Computed values

r2SCAN+U run on Bi3CrO7 in C2221 finished: shear modulus μ = 66.3 GPa, elastic modulus (E) = 171 GPa, transverse contraction ratio = 0.29, density = 8.86 g/cm3, bulk modulus = 136 GPa, universal anisotropy index A^U = 0.11
r2SCAN run on La4MgCo in F-43m finished: shear modulus μ = 11.4 GPa, elastic modulus (E) = 31.2 GPa, transverse contraction ratio = 0.37, density = 5.95 g/cm3, bulk modulus = 39.9 GPa, universal anisotropy index A^U = 1.1
r2SCAN+U run on TmNiO3 in P21/c finished: shear modulus μ = 93.5 GPa, elastic modulus (E) = 243 GPa, transverse contraction ratio = 0.30, density = 8.91 g/cm3, bulk modulus = 202 GPa, universal anisotropy index A^U = 0.17
r2SCAN run on Ag2PdSnF8 in P-1 finished: shear modulus μ = 8.2 GPa, elastic modulus (E) = 22.6 GPa, transverse contraction ratio = 0.38, density = 5.40 g/cm3, bulk modulus = 29.1 GPa, universal anisotropy index A^U = 12
r2SCAN+rVV10 run on C14H9ClN2O2 in P21 finished: shear modulus μ = 4.2 GPa, elastic modulus (E) = 11.4 GPa, transverse contraction ratio = 0.34, density = 1.58 g/cm3, bulk modulus = 11.3 GPa, universal anisotropy index A^U = 7.9
r2SCAN run on Rh4Zn3Sn in R-3m finished: shear modulus μ = 82.8 GPa, elastic modulus (E) = 217 GPa, transverse contraction ratio = 0.31, density = 10.7 g/cm3, bulk modulus = 192 GPa, universal anisotropy index A^U = 0.35
r2SCAN run on HfTa5Mo4 in P4/mmm finished: shear modulus μ = 63.8 GPa, elastic modulus (E) = 174 GPa, transverse contraction ratio = 0.36, density = 14.1 g/cm3, bulk modulus = 207 GPa, universal anisotropy index A^U = 0.56
r2SCAN run on Hf3Ru4Ga in Pmmm finished: shear modulus μ = 99.2 GPa, elastic modulus (E) = 258 GPa, transverse contraction ratio = 0.30, density = 13.1 g/cm3, bulk modulus = 212 GPa, universal anisotropy index A^U = 0.18